| Formula | Space group | Case | Method | Remark | Surface formation energy [J m⁻²] |
|---|---|---|---|---|---|
| orthorhombic MgSiN2(100) surface | Pna21 | 13.2 Å thick film | PBE | doubtful: it includes the strain energy of another functional's geometry | 2.01 |